DFT results

KLaNb₂O₆ (space group C2/m, No. 12) by GGA-PBEsol -> calculated band-gap energy 0.00 eV
C₅Cl₂BrI₂N (space group P2₁/c, No. 14) by HSE06+D3(BJ) -> calculated minimum direct energy gap 3.791 eV, Hill-averaged shear modulus GH 4.26 GPa, Hill-averaged Young's modulus 11.28 GPa, Poisson's ratio νH in the Hill approximation 0.323